{"compound": "RbAuUSe3", "space_group": "Cmcm", "method": "r2SCAN+rVV10", "valence band edge splitting ΔEv between spin channels [eV]": 0.46, "E_CBM(opposite spin) − E_CBM [eV]": 0.95}
{"compound": "RhSi2O(PO4)3", "space_group": "P321", "method": "r2SCAN", "hole effective mass along the c axis [m0]": 2.0}